Simulation summary

Compound & System & Functional & Remark & Result \\
\hline
germanium (100)-(2×1) surface with one OH group and one hydrogen atom per dimer and the groups lined up on one side of the row & band of the bend of OH bonded to Ge (the lower in wavenumber of 2 such; one mode per cell) at the reacting site after the step O-H* + Hf(NEtMe)4 → O-Hf(NEtMe)3* + HNEtMe, 1.3 nm² cell & GGA-PBEsol & not checked against measurements; the product may have lower forms & infrared intensity (per cell, field normal to the surface) 19 km/mol \\
oxygen vacancy in amorphous In–Zn–O (In:Zn = 5:1) & 174-atom sample no. 4 & HSE06 (relaxed in HSE06) & a learned potential made the glass; not checked against measurements; the RPA puts such levels lower in energy & transition level below conduction band (+2/0, between each charge's most stable site) -0.56 eV \\
F$_{2}$ adsorbed on a freestanding MoS$_{2}$ monolayer with one S vacancy per 16 top-layer S sites & coverage 0.72 per nm², reacted: split into 2 × F (on Mo), 1 F-F bond opened & RPBE-D3//r2SCAN+rVV10 & not checked against measurements & reactive adsorption energy from the gas (negative if exothermic) -4.10 eV \\
gaseous SiMe(NEt2) & name: (diethylamido)(methyl)silicon & ωB97M-V without VV10//ωB97X-D3(BJ) & not checked against measurements & mean static electronic polarizability 15.8 Å³ \\